With vdW-DF-cx, we obtain for a (101) slab of Rh-Cu-Al compound Rh2CuAl3 in P4/mmm (11.2 Å film) a N(E) within ~0.2 eV of EF of 0.394 states/eV per atom.

Calculations on Sn substituting for Al (site 2 of 3) in Al3P2As in Cmc21 (1 in 36) with r²SCAN yield a cell parameter a of 3.935 Å, a unit cell dimension b of 20.35 Å, a unit-cell parameter c of 6.434 Å, an average nearest-neighbor distance at the 4-coordinate dopant site of 2.606 Å and an atomic volume change ΔΩ/Ω0 of 0.765 %.

With GGA-PBEsol, we obtain for a (001) slab of Au-Cu compound Au2Cu in I4/mmm (16.5 Å film) a surface formation energy of 1.0 J m-2.

Calculations on a (100) slab of Ga5N2P2As in Imm2 (3.6 Å film) with HISS yield a computed energy gap of 1.7 eV.

Calculations on a (001) slab of CuSnSbSe3 in P2_1/m (8.7 Å film) with HISS yield an ionization potential (IP) of 5.0 eV.

Calculations on the lanthanum oxide La4O in R-3m with SOGGA yield a N(E) within ~0.4 eV of EF of 1.038 states/eV per atom.

With DFT-LDA, we obtain for AgZnCdAlS4 in I-4 an effective mass of electrons of 0.17 m_0.

Calculations on Co-site Ni (NiCo) (site 2 of 2) in Co-Cu compound Co3Cu4 in R-3m (8.33% Ni) with r²SCAN+rVV10 yield a N(E) within ~0.4 eV of EF of 0.576 states/eV per atom, a spin polarization near EF of -48.08 %, a total spin moment per cell of 20.17 Bohr magnetons and a highest spin moment of any atom of 1.944 Bohr magnetons.